Compound  Space group  Functional  Remark  Energy of mixing from TaC and MoC in the Fm-3m structure [meV/atom]
cubic C4 Mo3 Ta1  No. 221  MS-B86bl  doubtful: the cell and its end members may not have kept one structure  2.873